First-principles data

Al₄SiO₈(20-1) surface in #12 by PBEsol → surface energy γ 1.10 J m⁻²
hexagonal SmPO₄ by HSE06 (remark: 4f levels left out) → calculated energy gap 7.16 eV
intermetallic Nb₅Mo(001) surface in #12 by r2SCAN → surface energy γ 2.62 J m⁻²
BeTe in F-43m by HSE06 → calculated energy gap 2.69 eV; vs experimental value: band gap 2.8 eV (indirect)